Computed values

## yttrium scandium indium nitride YScInN$_3$ (space group P3m1)
PBE+rVV10L results
electron band mass: 0.48 m0

## ordered Ga$_{0.375}$Al$_{0.625}$As (space group P3m1), -2.4% biaxial strain in the (11-20) plane
DFT (PBE) results
electron band mass: 0.13 m0

## Na$_4$Cd$_2$CS$_2$ (space group P4/mmm)
DFT (r2SCAN) results
enthalpy of formation: -0.17 eV per atom

## monoclinic ZrO$_2$ (space group P2$_1$/c), +2.25% biaxial strain in the (001) plane, other dimensions held
rigid-ion Morse (force field) results
strain energy per atom: 23.32 meV per atom
avg. in-plane stress (+ = tension): 13.36 GPa

## tantalum titanium silicide TaTiSi$_2$ (space group R-3m), -2% biaxial strain in the (0001) plane
DFT (r2SCAN) results
density of states within about 0.2 eV of the Fermi energy: 0.543 states/eV per atom
average Fermi velocity: 4.532 10⁵ m/s

## indium aluminum antimonide In$_2$AlSb$_3$ (space group P3m1)
WC results
mean atomic volume: 32.5 Å³/atom

## Ag-Ni-Sn compound Ag$_5$NiSn$_2$ (space group Pm)
rSCAN results
remark: doubtful: it includes the strain energy of another functional's geometry
enthalpy of formation: 0.06 eV per atom

## strontium cobalt arsenide SrCo$_2$As$_2$ (space group I4/mmm), +2.25% shear strain between [001] and [110]
DFT (PBE) results
net magnetic moment μ: 0.18 μB per atom

## ordered Hf$_{0.25}$Zr$_{0.75}$O$_2$ (space group P-4m2)
WC results
remark: doubtful: it includes the strain energy of another functional's geometry
enthalpy of formation: -3.53 eV per atom

## Tl$_5$Sb$_4$Bi (space group I-4m2)
DFT (LDA) results
theoretical band gap E$_g$: 0.00 eV

## Al$_7$As$_3$PSb$_3$ (space group P1)
DFT (PBE) results
calculated density: 3.738 g cm⁻³
mean distance to the closest neighbouring atom: 2.499 Å
a-axis lattice constant: 7.223 Å
b lattice parameter: 7.228 Å
lattice parameter c: 7.232 Å
average nearest-neighbor distance at the 4-coordinate Al site: 2.560 Å

## ordered HfGa$_{0.5}$Al$_{0.5}$ (space group Cmmm)
DFT (PBE) results
K$_0$: 111 GPa

## La$_2$Ti$_2$O$_7$ pyrochlore, +3% biaxial strain in the (110) plane, other dimensions held
HSEsol results
theoretical minimum direct band gap: 4.141 eV
lab value: unstrained La2Ti2O7 (monoclinic perovskite, P21): band gap = 3.8 eV

## ordered NbTe$_{0.75}$S$_{0.25}$Se, 2D sheet, +3.2% uniaxial strain along a shortest lattice vector, other dimensions held
DFT (LDA) results
remark: doubtful
work function: 5.19 eV

## Ce-Hg-Sn compound CeHgSn (space group P6$_3$mc)
DFT (r2SCAN) results
remark: doubtful: it includes the strain energy of another functional's geometry
enthalpy of formation: -0.49 eV per atom

## LiRhIn2 (space group Fm-3m)
DFT (LDA) results
enthalpy of formation: -0.47 eV per atom